DFT results

1. amorphous InGaZnO4 (cooled at 3 K/ps), O atom (bonded to 2 Ga and 1 Zn at 1.84 to 1.97 Å), defect-free, quenched sample 4: LAK on r²SCAN geometries (remark: such values missed their lab check; a learned potential made the glass) ¹⁷O quadrupole coupling C_Q (eQV_zz/h) 5.23 MHz